DFT results

With HSE06, we obtain for TiO(SeO3) (P21/c) a calculated direct band gap of 3.98 eV. Calculations on SrMgPF (P4/nmm) with HSE06 yield a calculated direct band gap of 2.47 eV. Calculations on MnBr3 (R3) with HSE06 yield a calculated direct band gap of 0.81 eV. Calculations on K2WSe4 (Pnma) with HSE06 yield a calculated direct band gap of 1.97 eV and a mass density of 4.14 g/cm3. Calculations on Li4CdSb2 (R3m) with HSE06 yield a calculated direct band gap of 1.04 eV. Calculations on SrHgS2 (R-3m) with HSE06 yield a calculated direct band gap of 3.78 eV. Calculations on LiLuTe2 (P3m1) with HSE06 yield a calculated direct band gap of 3.09 eV. With HSE06, we obtain for K2LuF5 (Cmcm) a calculated direct band gap of 8.64 eV. Calculations on Tl2CdO2 (P-3m1) with HSE06 yield a calculated direct band gap of 2.10 eV, a mass density of 9.46 g/cm3 and an energy above the convex hull of competing phases of 13 meV/atom. Calculations on KCrSbO6 (P2/c) with HSE06 yield a calculated direct band gap of 3.37 eV. With HSE06, we obtain for In2(NO2)Cl5 (Amm2) a calculated direct band gap of 4.00 eV. Calculations on MgGa2I8 (C2/m) with HSE06 yield a calculated direct band gap of 2.87 eV. With HSE06, we obtain for Mo2BTeSe4 (P-3m1) a calculated direct band gap of 1.59 eV. With r2SCAN, we obtain for CaIn2S4 (I-4) a calculated direct band gap of 2.72 eV. In the lab, CaIn2S4 (Fd-3m) shows an optical gap of 2.03 eV (powder, direct, hydrothermal microspheres, UV-Vis DRS Tauc plot). Calculations on CsHfIO6 (P4122) with HSE06 yield a calculated direct band gap of 2.39 eV. With HSE06, we obtain for AgFeS2 (I-42d) a calculated direct band gap of 2.12 eV. Calculations on Cs3PdH4F (P4/mmm) with HSE06 yield a calculated direct band gap of 3.21 eV. Calculations on K4HfTiO6 (Cm) with HSE06 yield a calculated direct band gap of 5.43 eV and a calculated band gap with SOC of 5.39 eV. Calculations on In2TeSe (R3m) with HSE06 yield a calculated direct band gap of 0.93 eV. With HSE06, we obtain for Na2MgF4 (Cmmm) a calculated direct band gap of 8.87 eV. Calculations on BiGeVO6 (P312) with HSE06 yield a calculated direct band gap of 1.70 eV. Calculations on YTeCl (P4/nmm) with r2SCAN yield a calculated direct band gap of 0.95 eV. Calculations on NaScSe2 (R-3m) with HSE06 yield a calculated direct band gap of 3.05 eV. With HSE06, we obtain for Sr2ThMn2As4 (C2/m) a calculated direct band gap of 0.98 eV.